{"compound": "HfZrPd4In2", "space_group": "P-6m2", "system": "neutral In-on-Pd antisite (next to 3 Hf, 3 In, 4 Pd and 1 Zr), 32-atom cell", "method": "LDA", "density of states N(E) averaged over approximately EF ± 0.4 eV [states/eV per atom]": 0.569}
{"compound": "Ti3Cu2Al intermetallic", "space_group": "P4/mmm, tetragonal", "system": "substitutional platinum on the copper site, on 1 of 8 sublattice sites", "method": "OFR2", "density of states N(E) averaged over approximately EF ± 0.4 eV [states/eV per atom]": 1.052}
{"compound": "HfMnIr2Co2Al2", "space_group": "P-4m2", "method": "AM05", "density of states N(E) averaged over approximately EF ± 0.4 eV [states/eV per atom]": 0.340, "electron spin polarization in an energy window around EF [%]": 29.88, "largest local spin magnetic moment μ_spin [Bohr magnetons]": 3.079}
{"compound": "MgV2O4 (magnesium vanadium oxide)", "space_group": "I41/amd, tetragonal", "method": "r2SCAN-L", "remark": "doubtful: the cells may differ in a second way, such as a distortion that only some of them made, so their differences needn't come from the stated change", "density of states N(E) averaged over approximately EF ± 0.4 eV [states/eV per atom]": 0.523}
{"compound": "CuSn2Sb3 (copper tin antimonide)", "space_group": "Cc, monoclinic", "system": "substitutional lead on the tin site (site 2 of 2), on 1 of 12 sublattice sites", "method": "BEEF-vdW", "density of states N(E) averaged over approximately EF ± 0.4 eV [states/eV per atom]": 0.181}
{"compound": "NbSi (niobium silicide)", "space_group": "P213, cubic", "system": "neutral missing niobium atom, 32-site supercell", "method": "HSE12", "density of states N(E) averaged over approximately EF ± 0.4 eV [states/eV per atom]": 0.373}
{"compound": "LaZrTaN3 (lanthanum zirconium tantalum nitride)", "space_group": "P21/m, monoclinic", "system": "neutral lanthanum on the zirconium site, 24-site supercell", "method": "TM", "density of states N(E) averaged over approximately EF ± 0.4 eV [states/eV per atom]": 0.321}
{"compound": "MgTiAuAg intermetallic", "space_group": "F-43m, cubic", "system": "substitutional nickel on the silver site, on 1 of 8 sublattice sites", "method": "r²SCAN", "density of states N(E) averaged over approximately EF ± 0.4 eV [states/eV per atom]": 0.601}
{"compound": "Rb2NbCl6", "space_group": "Fm-3m", "system": "S substituting for Cl, 1 in 24", "method": "r²SCAN", "density of states N(E) averaged over approximately EF ± 0.4 eV [states/eV per atom]": 0.697}
{"compound": "Mn3Ge (manganese germanide)", "space_group": "P63/mmc, hexagonal", "system": "substitutional indium on the germanium site, on 1 of 6 sublattice sites", "method": "r²SCAN", "remark": "doubtful: the cell isn't fully relaxed", "density of states N(E) averaged over approximately EF ± 0.4 eV [states/eV per atom]": 0.702, "electron spin polarization in an energy window around EF [%]": -31.77, "total spin moment per cell [Bohr magnetons]": 60.72, "largest local spin magnetic moment μ_spin [Bohr magnetons]": 3.518}
{"compound": "Nb2W2Mo3C7 (niobium tungsten molybdenum carbide)", "space_group": "P3m1, trigonal", "system": "substitutional phosphorus on the carbon site (site 1 of 7), 14.3% P-doped", "method": "SCAN+rVV10", "density of states N(E) averaged over approximately EF ± 0.4 eV [states/eV per atom]": 0.320}
{"compound": "Ba3Ag2 intermetallic", "space_group": "R-3, rhombohedral", "method": "vdW-DF2", "density of states N(E) averaged over approximately EF ± 0.4 eV [states/eV per atom]": 1.015}
{"compound": "Ti5In2", "space_group": "C2/m", "system": "neutral H interstitial, 28-atom cell", "method": "HSE06", "density of states N(E) averaged over approximately EF ± 0.4 eV [states/eV per atom]": 0.629}
{"compound": "Pd6Cu2B (palladium copper boride)", "space_group": "Fm-3m, cubic", "system": "substitutional nickel on the palladium site, on 1 of 24 sublattice sites", "method": "r2SCAN+rVV10", "remark": "doubtful", "density of states N(E) averaged over approximately EF ± 0.4 eV [states/eV per atom]": 0.587}
{"compound": "Fe3Co2Ni5", "space_group": "P3m1", "system": "Zn substituting for Co (next to 6 Co and 6 Ni), 12.5% Zn", "method": "r²SCAN", "density of states N(E) averaged over approximately EF ± 0.4 eV [states/eV per atom]": 0.903, "electron spin polarization in an energy window around EF [%]": -69.54, "total spin moment per cell [Bohr magnetons]": 58.95, "largest local spin magnetic moment μ_spin [Bohr magnetons]": 2.779}
{"compound": "WCo2Ni intermetallic", "space_group": "P4/mmm, tetragonal", "system": "substitutional silver on the nickel site, on 1 of 8 sublattice sites", "method": "HISS", "remark": "doubtful: the average over energy may be far from the value at the Fermi level itself, and can even change the other way", "density of states N(E) averaged over approximately EF ± 0.4 eV [states/eV per atom]": 0.445}